crystal  system  functional  remark  Zn Bader charge (ground state) [e]  final-state Bader charge of Zn, including the core-hole charge [e]
pristine wurtzite ZnO(10-10)  surface Zn atom (bonded to 3 O, and to Cl of the adsorbate; 0.1 Å above the adsorbate-free surface's top heavy atom) beside reacted SiMe3Cl (split into C3H9Si (on O) and Cl (on Zn)), coverage 0.75 per nm²  r2SCAN on r2SCAN+rVV10 geometries  other products may be lower  1.27  1.83